Computed values

Task: estimate the PET-OMAD-S (machine-learned potential) result for rhombohedral Hf2 Sn3 W1 in R-3m, #166.
Answer: elastic modulus C44 62.84 GPa, polycrystalline Poisson's ratio ν (Hill average) 0.348, polycrystalline longitudinal sound velocity 3.952 km/s, shear sound speed (polycrystalline) 1.910 km/s and elastic Debye temperature θD 232.9 K